| Crystal | Symmetry | Theory | Result |
|---|---|---|---|
| MnSn intermetallic | P6/mmm, #191 | r2SCAN | logarithmic volume derivative of the magnetic moment 0.94; bulk modulus (K) 62.7 GPa |
| Sr2CoGa3 | P63/mmc | r2SCAN | logarithmic volume derivative of the magnetic moment 0.95; bulk modulus (K) 41.5 GPa |
| MgMnRhPt | F-43m | r2SCAN | logarithmic volume derivative of the magnetic moment 0.30; bulk modulus (K) 153 GPa |
| V<sub>2</sub>WCr<sub>3</sub> intermetallic | Cmmm, #65 | r2SCAN | logarithmic volume derivative of the magnetic moment 5.48; bulk modulus (K) 169 GPa |
| bismuth chromium selenide BiCrSe<sub>2</sub> | R-3m, #166 | r2SCAN+rVV10 | logarithmic volume derivative of the magnetic moment 0.49; bulk modulus (K) 65.2 GPa |
| ordered Ba<sub>1.5</sub>Ca<sub>0.5</sub>Zn | P4mm, #99 | r2SCAN | logarithmic volume derivative of the magnetic moment 2.62 |
| Zr3Co2Al5 | P4/mbm | r2SCAN | logarithmic volume derivative of the magnetic moment 14.8; bulk modulus (K) 136 GPa |
| La<sub>3</sub>Zn<sub>2</sub>Al<sub>4</sub> intermetallic | C2/m, #12 | r2SCAN | logarithmic volume derivative of the magnetic moment -0.52; bulk modulus (K) 58.6 GPa |
| Ca<sub>2</sub>La<sub>3</sub>Sn<sub>3</sub> intermetallic | P6<sub>3</sub>/mcm, #193 | r2SCAN | logarithmic volume derivative of the magnetic moment 0.27; bulk modulus (K) 44.0 GPa |
| barium zinc oxide Ba<sub>4</sub>ZnO | Cmcm, #63 | r2SCAN | logarithmic volume derivative of the magnetic moment -0.60; bulk modulus (K) 11.9 GPa |
| Hf<sub>3</sub>MnRu<sub>2</sub> intermetallic | P4/mmm, #123 | r2SCAN | logarithmic volume derivative of the magnetic moment 2.71; bulk modulus (K) 153 GPa |
| europium nickel sulfide EuNi<sub>6</sub>S<sub>8</sub> | R-3, #148 | r2SCAN | logarithmic volume derivative of the magnetic moment 0.24; bulk modulus (K) 62.9 GPa |
| Sc<sub>2</sub>AgSn intermetallic | Fm-3m, #225 | r2SCAN | logarithmic volume derivative of the magnetic moment 1.17; bulk modulus (K) 81.3 GPa |
| GdNiAl<sub>2</sub> intermetallic | Cmcm, #63 | r2SCAN | logarithmic volume derivative of the magnetic moment -0.06; bulk modulus (K) 88.5 GPa |
| V<sub>3</sub>Rh<sub>2</sub>Pt intermetallic | Imma, #74 | r2SCAN | logarithmic volume derivative of the magnetic moment 5.99; bulk modulus (K) 226 GPa |
| Cr3Fe3GeAs2 | P-62m | r2SCAN | logarithmic volume derivative of the magnetic moment 1.19; bulk modulus (K) 91.1 GPa |
| scandium hafnium tantalum germanide ScHf<sub>4</sub>TaGe<sub>4</sub> | P4/m, #83 | r2SCAN | logarithmic volume derivative of the magnetic moment 0.09; bulk modulus (K) 142 GPa |
| bismuth chromium tungsten oxide BiCr<sub>2</sub>WO<sub>8</sub> | Cmmm, #65 | r2SCAN+U | logarithmic volume derivative of the magnetic moment 0.26; bulk modulus (K) 200 GPa |
| Na<sub>2</sub>Ti<sub>2</sub>Sb<sub>2</sub>O | I4/mmm, #139 | r2SCAN | logarithmic volume derivative of the magnetic moment 0.88; bulk modulus (K) 51.2 GPa |
| NbWMn4 | P-3m1 | r2SCAN | logarithmic volume derivative of the magnetic moment 1.96; bulk modulus (K) 122 GPa |
| silver gold vanadium sulfide Ag<sub>2</sub>AuV<sub>3</sub>S<sub>6</sub> | P-62m, #189 | r2SCAN | logarithmic volume derivative of the magnetic moment 9.09; bulk modulus (K) 62.6 GPa |
| VWFe2 | P4/mmm | r2SCAN | logarithmic volume derivative of the magnetic moment 2.28; bulk modulus (K) 176 GPa |
| CrCoRuGe | F-43m | r2SCAN | logarithmic volume derivative of the magnetic moment 1.01; bulk modulus (K) 224 GPa |
| zinc manganese aluminum selenide ZnMnAl<sub>4</sub>Se<sub>8</sub> | P-4, #81 | r2SCAN+rVV10 | logarithmic volume derivative of the magnetic moment 0.03; bulk modulus (K) 44.3 GPa |